Calculated properties

With transition-state theory on optB88-vdW//r2SCAN+rVV10, we obtain for the reaction O-H* + Ru(EtCp)2 → O-Ru(EtCp)* + EtCpH (Ru(EtCp)2 = bis(ethylcyclopentadienyl)ruthenium) at a full inhibitor layer of benzoic acid (bound by PhCOOH + OH* → C7H5O2* + H2O; 0.7 per nm²) on methylated amorphous SiO2 with 2.8 Si-CH3/nm² and 1.4 OH/nm² (model of SiOCH) (A = 1.45 nm², P = 10 Pa) (remark: not checked against measurements; an unconfirmed saddle; one patch of a glass that a learned potential made; the slab may have a lower form; with estimated vibrations) a Arrhenius activation energy of the reaction from the adsorbed state (250 °C) of 2.17 eV, a log10 of the rate constant of the reaction from the adsorbed state in s⁻¹ (250 °C) of -7.7, a log10 of the reverse rate constant in s⁻¹ (250 °C) of 8.6 and a log10 of the reaction probability per collision (250 °C) of -18.9. With r2SCAN-D4//ωB97X-D3(BJ), we obtain for the gas-phase dissociative ionization e⁻ + W(CO)4(SMe2) → W(CO)4 + Me2S⁺ + 2 e⁻ (remark: not checked against measurements) a thermochemical threshold energy at 0 K of 10.14 eV. Calculations on an O atom (bonded to 1 In and 2 Ga; 2.41 Å from the defect) at an O vacancy (charge +2; the missing O was bonded to 1 In, 2 Ga and 1 Zn; nearest metals In at 2.4 Å, Ga at 2.5 Å, Zn at 2.5 Å, Ga at 2.7 Å and Ga at 3.3 Å) in amorphous InGaZnO4 with a low mass density of 5.53 g cm⁻³ with DFT (r2SCAN) (remark: not checked against measurements; a learned potential made the glass; without the cell's charged background, about 0.2 eV higher per unit of positive charge; with the core hole its sign may differ) yield an initial-state O 1s binding-energy shift (relative to its element's mean in the defect-free film) of 0.86 eV and an initial-state O 1s binding-energy shift (relative to the same atom without the defect) of 0.61 eV. Calculations on wurtzite AlN co-doped with In (16.7% of cation sites) and Y (16.7% of cation sites) (zero pressure, one Al32In8Y8N48 SQS) with hybrid DFT (HSE06) yield a static permittivity perpendicular to c (at fixed strain) of 9.52 and a static permittivity along c (at fixed strain) of 11.56. Calculations on m-ZrO2 (space group P21/c) with substitutional Gd at 6.25% and Ge at 3.12% of cation sites plus charge-compensating vacancies at 1.56% of O sites (zero pressure, one Zr29Gd2GeO63 SQS) with DFT (LDA) (remark: not checked against measurements) yield a shortest edge of the pseudocubic cell of 5.118 Å, a middle edge of the pseudocubic cell of 5.188 Å and a longest edge of the pseudocubic cell of 5.261 Å. With RPBE ΔSCF on r2SCAN+rVV10 geometries, we obtain for an O atom (bonded to H and S) of intact adsorbed MeSO3H on clean Mo(110) (adsorbed at an areal density of 0.89/nm²) (remark: its lab check passed, but had no case like this; at best metastable, as a reacted form is lower) a core-level O 1s binding energy (from the Fermi level, calibrated to one measured line) of 533.71 eV. Calculations on an O vacancy with added 2 H near the interface of amorphous HfO2 on amorphous In2O3 (6.5 Å into the amorphous In2O3 from interface 1) with hybrid DFT (HSE06) (remark: one site in one model) yield a net spin moment (charge state +2) of 0.00 μB. Calculations on polar orthorhombic (Pca21) HfO2 with Sc on 12.5% of the cation sites and compensating vacancies on 3.12% of the O sites ((111) film at 0% biaxial strain, one quasi-random Hf28Sc4O62 cell) with r2SCAN+rVV10 yield a volume per cation site of 33.15 Å³, a mean polar displacement of the anions from their fluorite sites of 0.243 Å and a mean in-plane stress (positive if tensile) of 0.7 GPa. With r2SCAN + spin-orbit coupling + Boltzmann transport with a constant mean free path, we obtain for YWC2 (Pnma) (r2SCAN-relaxed structure, b < a < c) (remark: the same calculation in r2SCAN missed its lab check; the mean Hall coefficient's sign depends on the scattering that is assumed; so anisotropic that a polycrystal's value can lie far from the mean) an ordinary weak-field Hall coefficient at 295 K (negative if electron-like) (field along a) of -0.306 ×10⁻¹⁰ m³/C, an ordinary weak-field Hall coefficient at 295 K (negative if electron-like) (field along b) of -12.8 ×10⁻¹⁰ m³/C, an ordinary weak-field Hall coefficient at 295 K (negative if electron-like) (field along c) of 6.44 ×10⁻¹⁰ m³/C and an ordinary weak-field Hall coefficient at 295 K (negative if electron-like) (averaged over directions) of -2.21 ×10⁻¹⁰ m³/C. Calculations on the reaction AlMe3 → AlMe2* + Me* (AlMe3 = trimethylaluminium) on clean W(110) (in-plane cell area 1.13 nm²) with RPBE//r2SCAN+rVV10 (remark: not checked against measurements; other bonds change too) yield a reaction energy (from the separated reactants to the adsorbed products, with the surface annealed) of -1.49 eV. Calculations on a single interstitial Al atom in a-Nb2O5 (defect charge +3, ensemble average over cells) with r2SCAN+rVV10 on r2SCAN geometries (remark: not checked against measurements; a learned potential made the glass) yield a barrier to migrate 10 Å from its lowest site of 1.99 eV. With DFT (r2SCAN), we obtain for Au (Fm-3m) (in shear on (001) along [100], other stresses relaxed) a strain energy (at 1.4% shear strain) of 0.2 meV/atom, a strain energy (at 3.5% shear strain) of 1.6 meV/atom, a strain energy (at 4.4% shear strain) of 2.3 meV/atom, a strain energy (at 5.2% shear strain) of 3.2 meV/atom, a strain energy (at 5.9% shear strain) of 3.9 meV/atom and a strain energy (at 6.5% shear strain) of 4.4 meV/atom. Calculations on an ordered monolayer of the carboxylic acid C12H22O2 (R-COOH → RCOO* + H*, R = undec-10-enyl, H* on a surface anion) on alpha-phase Al2O3 with a clean exposed (0001) plane with r2SCAN+rVV10 on rev-vdW-DF2 geometries (remark: not checked against measurements; a small difference, which magnifies errors) yield a reaction energy per added molecule (on going from 2.56 to 3.41 per nm², negative if favourable) of -3.8 eV and a reaction energy per added molecule (on going from 3.41 to 5.11 per nm², negative if favourable) of -2.9 eV. With DFT (r2SCAN), we obtain for a free-standing 2.2 nm thick (111) film of Rh (Fm-3m) (10 atomic layers) (remark: magnetic here, unlike the bulk, perhaps spuriously; functionals differ widely on its moments) a density of states at the Fermi level of 1.34 states/(eV atom). Calculations on the reaction MoCl5 → MoCl4* + Cl* at a full inhibitor layer of butanethiol (bound by BuSH + OH* → C4H9S* + H2O; 3.0 per nm²), less one molecule per cell, on hydroxylated m-ZrO2(-111), bridging OH coverage 4.5 nm⁻² (A = 1.33 nm², P = 10 Pa) with transition-state theory on rev-vdW-DF2//r2SCAN+rVV10 (remark: not checked against measurements; from a constrained structure, not a true saddle; the true top may be higher; with estimated vibrations) yield a log10 of the rate constant of the reaction from the adsorbed state in s⁻¹ (400 °C) of 4.9. With DFT (r2SCAN), we obtain for the (V_Al–Mg_Al) defect complex in wurtzite AlN (lowest-energy structure on the migration pathway) (remark: the pair may not be bound; a rival form or path lies close; an unsure charge correction; not checked against measurements) a relaxation volume (charge -4, Fermi level at the valence band top) of 13.1 Å³ and a relaxation volume (charge -4, Fermi level at the conduction band bottom) of -13.8 Å³.